According to r2SCAN+rVV10, MoTeO6 (R-3) has a V/N of 11.8 Å³/atom.
At the r2SCAN+rVV10 level, BaAcTe2F3 (P4mm) shows a V/N of 24.6 Å³/atom.